We ran binary-encounter-Bethe (BEB) theory on Hartree-Fock orbitals with an ωB97M-V threshold on gaseous ZrCp2 (name: bis(cyclopentadienyl)zirconium) (remark: not checked against measurements; Hartree-Fock's electronic state may differ from DFT's) and found that its total ionisation cross section σ_ion for 50 eV electrons is 26.7 Å², its total ionisation cross section σ_ion for 70 eV electrons is 27.7 Å², its total ionisation cross section σ_ion for 100 eV electrons is 26.6 Å², its total ionisation cross section σ_ion for 200 eV electrons is 20.7 Å², its total ionisation cross section σ_ion for 500 eV electrons is 12.0 Å² and its total ionisation cross section σ_ion for 1000 eV electrons is 7.26 Å².
When gaseous Zr(O)H (name: hydridooxozirconium) is calculated with binary-encounter-Bethe (BEB) theory on Hartree-Fock orbitals with an ωB97M-V threshold (remark: not checked against measurements; Hartree-Fock's electronic state may differ from DFT's), the total ionisation cross section σ_ion for 50 eV electrons is 6.80 Å², the total ionisation cross section σ_ion for 70 eV electrons is 6.97 Å², the total ionisation cross section σ_ion for 100 eV electrons is 6.70 Å², the total ionisation cross section σ_ion for 200 eV electrons is 5.30 Å², the total ionisation cross section σ_ion for 500 eV electrons is 3.13 Å² and the total ionisation cross section σ_ion for 1000 eV electrons is 1.91 Å².
When gaseous InH(OMe) (name: hydrido(methoxo)indium) is calculated with binary-encounter-Bethe (BEB) theory on Hartree-Fock orbitals with an ωB97M-V threshold (remark: not checked against measurements), the total ionisation cross section σ_ion for 50 eV electrons is 8.27 Å², the total ionisation cross section σ_ion for 70 eV electrons is 8.89 Å², the total ionisation cross section σ_ion for 100 eV electrons is 8.81 Å², the total ionisation cross section σ_ion for 200 eV electrons is 7.30 Å², the total ionisation cross section σ_ion for 500 eV electrons is 4.50 Å² and the total ionisation cross section σ_ion for 1000 eV electrons is 2.80 Å².
When gaseous SiMe2Et (name: ethyldimethylsilicon) is calculated with binary-encounter-Bethe (BEB) theory on Hartree-Fock orbitals with an ωB97M-V threshold (remark: not checked against measurements), the total ionisation cross section σ_ion for 50 eV electrons is 14.5 Å², the total ionisation cross section σ_ion for 70 eV electrons is 15.1 Å², the total ionisation cross section σ_ion for 100 eV electrons is 14.4 Å², the total ionisation cross section σ_ion for 200 eV electrons is 11.1 Å², the total ionisation cross section σ_ion for 500 eV electrons is 6.39 Å² and the total ionisation cross section σ_ion for 1000 eV electrons is 3.84 Å².
When gaseous SnEt (name: ethyltin) is calculated with binary-encounter-Bethe (BEB) theory on Hartree-Fock orbitals with an ωB97M-V threshold (remark: not checked against measurements), the total ionisation cross section σ_ion for 50 eV electrons is 10.7 Å², the total ionisation cross section σ_ion for 70 eV electrons is 10.6 Å², the total ionisation cross section σ_ion for 100 eV electrons is 9.83 Å², the total ionisation cross section σ_ion for 200 eV electrons is 7.28 Å², the total ionisation cross section σ_ion for 500 eV electrons is 4.06 Å² and the total ionisation cross section σ_ion for 1000 eV electrons is 2.41 Å².
When gaseous SiEt2 (name: diethylsilicon) is calculated with binary-encounter-Bethe (BEB) theory on Hartree-Fock orbitals with an ωB97M-V threshold (remark: not checked against measurements), the total ionisation cross section σ_ion for 50 eV electrons is 14.5 Å², the total ionisation cross section σ_ion for 70 eV electrons is 15.0 Å², the total ionisation cross section σ_ion for 100 eV electrons is 14.3 Å², the total ionisation cross section σ_ion for 200 eV electrons is 11.0 Å², the total ionisation cross section σ_ion for 500 eV electrons is 6.29 Å² and the total ionisation cross section σ_ion for 1000 eV electrons is 3.77 Å².
When gaseous Te(iPr)2 (name: diisopropyltellurium) is calculated with binary-encounter-Bethe (BEB) theory on Hartree-Fock orbitals with an ωB97M-V threshold (remark: not checked against measurements), the total ionisation cross section σ_ion for 50 eV electrons is 20.9 Å², the total ionisation cross section σ_ion for 70 eV electrons is 21.6 Å², the total ionisation cross section σ_ion for 100 eV electrons is 20.6 Å², the total ionisation cross section σ_ion for 200 eV electrons is 15.8 Å², the total ionisation cross section σ_ion for 500 eV electrons is 9.07 Å² and the total ionisation cross section σ_ion for 1000 eV electrons is 5.44 Å².
When gaseous Ga(SiH3) (name: (silyl)gallium) is calculated with binary-encounter-Bethe (BEB) theory on Hartree-Fock orbitals with an ωB97M-V threshold (remark: not checked against measurements), the total ionisation cross section σ_ion for 50 eV electrons is 8.63 Å², the total ionisation cross section σ_ion for 70 eV electrons is 8.50 Å², the total ionisation cross section σ_ion for 100 eV electrons is 7.81 Å², the total ionisation cross section σ_ion for 200 eV electrons is 5.84 Å², the total ionisation cross section σ_ion for 500 eV electrons is 3.41 Å² and the total ionisation cross section σ_ion for 1000 eV electrons is 2.11 Å².
We ran binary-encounter-Bethe (BEB) theory on Hartree-Fock orbitals with an ωB97M-V threshold on gaseous CClBrI (name: bromochloroiodomethyl radical) (remark: not checked against measurements) and found that its total ionisation cross section σ_ion for 50 eV electrons is 13.3 Å², its total ionisation cross section σ_ion for 70 eV electrons is 13.5 Å², its total ionisation cross section σ_ion for 100 eV electrons is 12.7 Å², its total ionisation cross section σ_ion for 200 eV electrons is 9.57 Å², its total ionisation cross section σ_ion for 500 eV electrons is 5.38 Å² and its total ionisation cross section σ_ion for 1000 eV electrons is 3.20 Å².
When gaseous Co(MeCp)2 (name: bis(methylcyclopentadienyl)cobalt) is calculated with binary-encounter-Bethe (BEB) theory on Hartree-Fock orbitals with an ωB97M-V threshold (remark: not checked against measurements; its ionization threshold is unsure; Hartree-Fock's electronic state may differ from DFT's), the total ionisation cross section σ_ion for 50 eV electrons is 26.6 Å², the total ionisation cross section σ_ion for 70 eV electrons is 28.6 Å², the total ionisation cross section σ_ion for 100 eV electrons is 28.3 Å², the total ionisation cross section σ_ion for 200 eV electrons is 23.1 Å², the total ionisation cross section σ_ion for 500 eV electrons is 14.0 Å² and the total ionisation cross section σ_ion for 1000 eV electrons is 8.60 Å².
When gaseous RuCp(allyl)(CO) (name: (allyl)(carbonyl)(cyclopentadienyl)ruthenium) is calculated with binary-encounter-Bethe (BEB) theory on Hartree-Fock orbitals with an ωB97M-V threshold (remark: not checked against measurements; Hartree-Fock's electronic state may differ from DFT's), the total ionisation cross section σ_ion for 50 eV electrons is 23.8 Å², the total ionisation cross section σ_ion for 70 eV electrons is 25.5 Å², the total ionisation cross section σ_ion for 100 eV electrons is 25.1 Å², the total ionisation cross section σ_ion for 200 eV electrons is 20.3 Å², the total ionisation cross section σ_ion for 500 eV electrons is 12.1 Å² and the total ionisation cross section σ_ion for 1000 eV electrons is 7.37 Å².
We ran binary-encounter-Bethe (BEB) theory on Hartree-Fock orbitals with an ωB97M-V threshold on gaseous ZnCp2 (name: bis(cyclopentadienyl)zinc) (remark: not checked against measurements) and found that its total ionisation cross section σ_ion for 50 eV electrons is 23.1 Å², its total ionisation cross section σ_ion for 70 eV electrons is 24.4 Å², its total ionisation cross section σ_ion for 100 eV electrons is 23.8 Å², its total ionisation cross section σ_ion for 200 eV electrons is 19.1 Å², its total ionisation cross section σ_ion for 500 eV electrons is 11.5 Å² and its total ionisation cross section σ_ion for 1000 eV electrons is 7.09 Å².
When gaseous Ir(Me-amd)(C2H4)2 (name: (N,N'-dimethylacetamidinato)bis(ethylene)iridium) is calculated with binary-encounter-Bethe (BEB) theory on Hartree-Fock orbitals with an ωB97M-V threshold (remark: not checked against measurements; Hartree-Fock's electronic state may differ from DFT's), the total ionisation cross section σ_ion for 50 eV electrons is 29.8 Å², the total ionisation cross section σ_ion for 70 eV electrons is 31.5 Å², the total ionisation cross section σ_ion for 100 eV electrons is 30.7 Å², the total ionisation cross section σ_ion for 200 eV electrons is 24.5 Å², the total ionisation cross section σ_ion for 500 eV electrons is 14.4 Å² and the total ionisation cross section σ_ion for 1000 eV electrons is 8.77 Å².
When gaseous Zr(OtBu)2 (name: bis(tert-butoxo)zirconium) is calculated with binary-encounter-Bethe (BEB) theory on Hartree-Fock orbitals with an ωB97M-V threshold (remark: not checked against measurements; Hartree-Fock's electronic state may differ from DFT's; spin-contaminated), the total ionisation cross section σ_ion for 50 eV electrons is 26.4 Å², the total ionisation cross section σ_ion for 70 eV electrons is 28.2 Å², the total ionisation cross section σ_ion for 100 eV electrons is 27.6 Å², the total ionisation cross section σ_ion for 200 eV electrons is 22.1 Å², the total ionisation cross section σ_ion for 500 eV electrons is 13.1 Å² and the total ionisation cross section σ_ion for 1000 eV electrons is 7.96 Å².
We ran binary-encounter-Bethe (BEB) theory on Hartree-Fock orbitals with an ωB97M-V threshold on gaseous LuF2 (name: lutetium difluoride) (remark: not checked against measurements; Hartree-Fock's electronic state may differ from DFT's) and found that its total ionisation cross section σ_ion for 50 eV electrons is 5.08 Å², its total ionisation cross section σ_ion for 70 eV electrons is 5.68 Å², its total ionisation cross section σ_ion for 100 eV electrons is 5.91 Å², its total ionisation cross section σ_ion for 200 eV electrons is 5.39 Å², its total ionisation cross section σ_ion for 500 eV electrons is 3.76 Å² and its total ionisation cross section σ_ion for 1000 eV electrons is 2.55 Å².
We ran binary-encounter-Bethe (BEB) theory on Hartree-Fock orbitals with an ωB97M-V threshold on gaseous MoCp2(OH) (name: bis(cyclopentadienyl)(hydroxo)molybdenum) (remark: not checked against measurements; Hartree-Fock's electronic state may differ from DFT's) and found that its total ionisation cross section σ_ion for 50 eV electrons is 27.1 Å², its total ionisation cross section σ_ion for 70 eV electrons is 28.7 Å², its total ionisation cross section σ_ion for 100 eV electrons is 28.0 Å², its total ionisation cross section σ_ion for 200 eV electrons is 22.4 Å², its total ionisation cross section σ_ion for 500 eV electrons is 13.2 Å² and its total ionisation cross section σ_ion for 1000 eV electrons is 8.04 Å².
We ran binary-encounter-Bethe (BEB) theory on Hartree-Fock orbitals with an ωB97M-V threshold on gaseous AlMeBr (name: bromo(methyl)aluminium) (remark: not checked against measurements) and found that its total ionisation cross section σ_ion for 50 eV electrons is 10.4 Å², its total ionisation cross section σ_ion for 70 eV electrons is 10.4 Å², its total ionisation cross section σ_ion for 100 eV electrons is 9.63 Å², its total ionisation cross section σ_ion for 200 eV electrons is 7.14 Å², its total ionisation cross section σ_ion for 500 eV electrons is 3.98 Å² and its total ionisation cross section σ_ion for 1000 eV electrons is 2.36 Å².
When gaseous NbS2 (name: niobium disulfide) is calculated with binary-encounter-Bethe (BEB) theory on Hartree-Fock orbitals with an ωB97M-V threshold (remark: not checked against measurements; Hartree-Fock's electronic state may differ from DFT's), the total ionisation cross section σ_ion for 50 eV electrons is 13.2 Å², the total ionisation cross section σ_ion for 70 eV electrons is 13.1 Å², the total ionisation cross section σ_ion for 100 eV electrons is 12.2 Å², the total ionisation cross section σ_ion for 200 eV electrons is 9.08 Å², the total ionisation cross section σ_ion for 500 eV electrons is 5.10 Å² and the total ionisation cross section σ_ion for 1000 eV electrons is 3.03 Å².
When gaseous Ir(MeCp)(CO)2 (name: dicarbonyl(methylcyclopentadienyl)iridium) is calculated with binary-encounter-Bethe (BEB) theory on Hartree-Fock orbitals with an ωB97M-V threshold (remark: not checked against measurements; Hartree-Fock's electronic state may differ from DFT's), the total ionisation cross section σ_ion for 50 eV electrons is 21.2 Å², the total ionisation cross section σ_ion for 70 eV electrons is 23.0 Å², the total ionisation cross section σ_ion for 100 eV electrons is 22.8 Å², the total ionisation cross section σ_ion for 200 eV electrons is 18.7 Å², the total ionisation cross section σ_ion for 500 eV electrons is 11.3 Å² and the total ionisation cross section σ_ion for 1000 eV electrons is 6.90 Å².
We ran binary-encounter-Bethe (BEB) theory on Hartree-Fock orbitals with an ωB97M-V threshold on gaseous FeCp(SiH3)(CO) (name: carbonyl(cyclopentadienyl)(silyl)iron) (remark: not checked against measurements; Hartree-Fock's electronic state may differ from DFT's) and found that its total ionisation cross section σ_ion for 50 eV electrons is 18.3 Å², its total ionisation cross section σ_ion for 70 eV electrons is 19.6 Å², its total ionisation cross section σ_ion for 100 eV electrons is 19.4 Å², its total ionisation cross section σ_ion for 200 eV electrons is 16.0 Å², its total ionisation cross section σ_ion for 500 eV electrons is 9.70 Å² and its total ionisation cross section σ_ion for 1000 eV electrons is 5.98 Å².
When gaseous Ir(EtCp)(CO)2 (name: dicarbonyl(ethylcyclopentadienyl)iridium) is calculated with binary-encounter-Bethe (BEB) theory on Hartree-Fock orbitals with an ωB97M-V threshold (remark: not checked against measurements; Hartree-Fock's electronic state may differ from DFT's), the total ionisation cross section σ_ion for 50 eV electrons is 23.5 Å², the total ionisation cross section σ_ion for 70 eV electrons is 25.4 Å², the total ionisation cross section σ_ion for 100 eV electrons is 25.2 Å², the total ionisation cross section σ_ion for 200 eV electrons is 20.6 Å², the total ionisation cross section σ_ion for 500 eV electrons is 12.4 Å² and the total ionisation cross section σ_ion for 1000 eV electrons is 7.59 Å².
When gaseous HfMe(OMe) (name: methoxo(methyl)hafnium) is calculated with binary-encounter-Bethe (BEB) theory on Hartree-Fock orbitals with an ωB97M-V threshold (remark: not checked against measurements; Hartree-Fock's electronic state may differ from DFT's), the total ionisation cross section σ_ion for 50 eV electrons is 12.5 Å², the total ionisation cross section σ_ion for 70 eV electrons is 12.8 Å², the total ionisation cross section σ_ion for 100 eV electrons is 12.2 Å², the total ionisation cross section σ_ion for 200 eV electrons is 9.57 Å², the total ionisation cross section σ_ion for 500 eV electrons is 5.58 Å² and the total ionisation cross section σ_ion for 1000 eV electrons is 3.38 Å².
We ran binary-encounter-Bethe (BEB) theory on Hartree-Fock orbitals with an ωB97M-V threshold on gaseous Ru(CO)(PF3) (name: carbonyl(trifluorophosphine)ruthenium) (remark: not checked against measurements; Hartree-Fock's electronic state may differ from DFT's; a ground state's spin is unsure) and found that its total ionisation cross section σ_ion for 50 eV electrons is 12.1 Å², its total ionisation cross section σ_ion for 70 eV electrons is 13.4 Å², its total ionisation cross section σ_ion for 100 eV electrons is 13.7 Å², its total ionisation cross section σ_ion for 200 eV electrons is 11.9 Å², its total ionisation cross section σ_ion for 500 eV electrons is 7.53 Å² and its total ionisation cross section σ_ion for 1000 eV electrons is 4.71 Å².
We ran binary-encounter-Bethe (BEB) theory on Hartree-Fock orbitals with an ωB97M-V threshold on gaseous AlMe(vinyl) (name: methyl(vinyl)aluminium) (remark: not checked against measurements) and found that its total ionisation cross section σ_ion for 50 eV electrons is 11.3 Å², its total ionisation cross section σ_ion for 70 eV electrons is 11.5 Å², its total ionisation cross section σ_ion for 100 eV electrons is 10.9 Å², its total ionisation cross section σ_ion for 200 eV electrons is 8.24 Å², its total ionisation cross section σ_ion for 500 eV electrons is 4.67 Å² and its total ionisation cross section σ_ion for 1000 eV electrons is 2.79 Å².